First-principles data

Task: estimate the DFT (PBE) result for monoclinic Ge1 N8 Si2 Sn3 (Pm, #6) ((100) plane strained biaxially by +1%) (remark: doubtful).
Answer: hole mass (harmonic mean over directions) 1.659 m_e